First-principles data

PBE run on tetragonal BAlSb2 (P-4m2, no. 115) finished: lowest optical phonon at the zone centre (negative if imaginary) = 72.70 cm⁻¹
PET-MAD-S 1.6+D3(BJ) (machine-learned potential) run on trigonal ordered GaTe0.25Se0.75 (P3m1, no. 156), -1% biaxial strain in the (0001) plane finished: lowest optical phonon at the zone centre (negative if imaginary) = 18.38 cm⁻¹
PBE run on cubic Ag2O (Pn-3m) finished: lowest optical phonon at the zone centre (negative if imaginary) = 44.76 cm⁻¹
PBE run on C11b HfPd2, +2.4% biaxial strain in the (001) plane finished: lowest optical phonon at the zone centre (negative if imaginary) = 117.8 cm⁻¹
LDA run on hexagonal MoPtSe4 (P-6m2, no. 187) finished: lowest optical phonon at the zone centre (negative if imaginary) = 25.88 cm⁻¹
PET-OMat-S (machine-learned potential) run on trigonal InAl2Sb2As (P3m1, no. 156) finished: lowest optical phonon at the zone centre (negative if imaginary) = 40.85 cm⁻¹
GFN1-xTB (tight binding) run on tetragonal Ge3C (P-4m2, no. 115) finished: lowest optical phonon at the zone centre (negative if imaginary) = 77.53 cm⁻¹
PBE run on wurtzite InSb (P63mc), +2% biaxial strain in the (10-10) plane finished: lowest optical phonon at the zone centre (negative if imaginary) = 31.76 cm⁻¹
GFN1-xTB (tight binding) run on trigonal AgCuCl2 (P3m1, no. 156), +2.4% biaxial strain in the (0001) plane, other dimensions held finished: lowest optical phonon at the zone centre (negative if imaginary) = 45.27 cm⁻¹
r2SCAN+rVV10 run on PbBr2 (R-3m) finished: lowest optical phonon at the zone centre (negative if imaginary) = 65.10 cm⁻¹
CHGNet 0.3.0 (machine-learned potential) run on hexagonal LaNi2 (P6/mmm, no. 191) finished: lowest optical phonon at the zone centre (negative if imaginary) = 84.78 cm⁻¹
PBEsol run on hcp Co (P6_3/mmc, no. 194), at 5 GPa finished: lowest optical phonon at the zone centre (negative if imaginary) = 169.5 cm⁻¹